Relaxed structures from a DFT study of the reaction Ni(CH2CHCH2)(Cp)* → Ni(Cp)* + CH2CHCH2* on Ni-terminated δ-Ni2Si(100) (axes b < a < c) precovered with 3.8 Cl per nm²

They can include metastable forms and reference structures, such as a clean host or a free molecule. Learned potentials proposed many of the starting structures, and made any amorphous part.

A slab (Cl4Ni48Si24), relaxed in rev-vdW-DF2 with the first 32 atoms held:
76
Lattice="10.2355 0 0 -0.551 10.2207 0 0 0 25" pbc="T T F"
Ni 0.311 1.679 6
Ni 7.85 4.234 6
Ni 5.154 6.789 6
Ni 2.457 9.344 6
Ni 4.737 0.949 6.646
Ni 2.041 3.504 6.646
Ni 9.58 6.059 6.646
Ni 6.883 8.614 6.646
Si 9.008 0.055 6.872
Si 6.311 2.61 6.872
Si 3.615 5.165 6.872
Si 0.918 7.72 6.872
Si 2.542 1.332 7.232
Si -0.155 3.887 7.232
Si 7.384 6.443 7.232
Si 4.687 8.998 7.232
Ni 8.507 2.226 7.459
Ni 5.81 4.782 7.459
Ni 3.114 7.337 7.459
Ni 0.417 9.892 7.459
Ni 6.777 0.401 8.104
Ni 4.081 2.956 8.104
Ni 1.384 5.511 8.104
Ni 8.923 8.067 8.104
Ni 0.762 2.154 8.508
Ni 8.3 4.709 8.508
Ni 5.604 7.264 8.508
Ni 2.907 9.819 8.508
Ni 9.268 0.329 9.154
Ni 6.571 2.884 9.154
Ni 3.874 5.439 9.154
Ni 1.178 7.994 9.154
Si 9.832 6.32 9.253
Si 4.996 1.22 9.372
Si 2.304 3.77 9.38
Si 7.131 8.897 9.377
Si 8.742 2.458 9.797
Si 6.039 5.022 9.794
Si 3.35 7.584 9.777
Si 0.635 10.141 9.786
Ni 2.774 1.578 9.941
Ni 0.088 4.138 9.905
Ni 7.621 6.697 9.894
Ni 4.928 9.251 9.95
Ni 4.477 3.385 10.527
Ni 7.205 0.867 10.569
Ni 1.884 5.92 10.59
Ni 9.291 8.563 10.593
Ni 0.383 1.75 10.994
Ni 5.165 6.839 11.017
Ni 2.498 9.402 10.989
Ni 7.895 4.225 11.054
Ni 9.544 6.004 11.444
Ni 4.683 0.914 11.622
Ni 6.849 8.517 11.638
Ni 1.976 3.51 11.658
Si 0.886 7.707 11.824
Si 6.259 2.542 12.232
Ni 5.757 4.753 12.184
Si 7.354 6.366 12.212
Si 2.539 1.373 12.345
Ni 8.502 2.11 12.292
Si -0.174 3.869 12.29
Si 3.506 5.099 12.284
Ni 3.066 7.314 12.292
Si 4.679 9.006 12.34
Ni 0.356 9.867 12.271
Si 8.35 10.092 12.26
Ni 6.748 0.366 12.905
Ni 4.087 2.965 12.898
Ni 1.203 5.638 12.981
Ni 8.982 7.843 12.988
Cl 1.744 0.467 14.243
Cl 9.312 3.093 14.245
Cl 3.849 8.181 14.274
Cl -0.081 6.682 14.551
